Calculated properties

rhombohedral HfO2 (111) slab model (space group R3, No. 146, 5 cation layers, no substrate), indexed on a 5.1 × 5.1 × 5.1 Å cell, with 4 H2O taken up on each face per 44 Å² cell, faces named by its polarization as cut
functional: one-shot HSE06 on r2SCAN+rVV10 orbitals and geometries
remark: not checked against measurements; the lowest empty level may be a vacuum state; the film left that phase as it relaxed, and what it became depends on the search; some molecules are loosely bound and turn easily; sensitive to the arrangement of H; the k-mesh can miss a band edge
electron affinity of the positive polar surface: 2.01 eV
electron affinity (EA) on the face with negative polarisation charge: 0.54 eV
calculated band gap Eg (counting any surface states): 5.76 eV

a free-standing (100) film of 8 cation layers cut from tetragonal (P42/nmc) ZrO2, indexed on a 3.6 × 3.6 × 5.2 Å cell, with 1 H2O taken up on each face per 37 Å² cell
functional: one-shot HSE06 on r2SCAN+rVV10 orbitals and geometries
remark: not checked against measurements; it may have no barrier to the lower form; sensitive to the arrangement of H; only metastable; the k-mesh can miss a band edge
mean electron affinity χ of the two faces, referenced to the bulk conduction band minimum: 1.69 eV

substrate-free Hf0.5Zr0.5O2 film with a thickness of 7 cation layers, cut parallel to the (110) plane of the polar Pca21 crystal, polar axis c, Hf and Zr in alternate planes, bare
functional: one-shot HSE06 on r2SCAN+rVV10 orbitals and geometries
remark: not checked against measurements; the k-mesh can miss a band edge
χ (from bulk CBM, face with higher E_vac): 1.22 eV
E_vac − E_CBM(bulk) at the face with the lower vacuum level: 1.08 eV